Calculated properties

At the r2SCAN level, Hf1 O6 Pb2 in P3̄1m shows an energy of formation of -1.80 eV per atom. At the r2SCAN level, KBiSeTe in R3m shows an energy of formation of -0.82 eV per atom. According to PET-MAD-S 1.6 (machine-learned potential), ZnHfF6 in Fm-3m has an energy of formation of -3.52 eV per atom. According to r2SCAN+rVV10, Mo1 S1 Te1 in C2/m has an energy of formation of -0.45 eV per atom.